DFT results

gaseous MnMe(CO)3 (name: tricarbonyl(methyl)manganese) was studied in B2GP-PLYP-D3(BJ)//ωB97X-D3(BJ) (remark: not checked against measurements; the double hybrid and the other functionals disagree; spin-contaminated), where its anion vertical detachment energy equals 1.03 eV.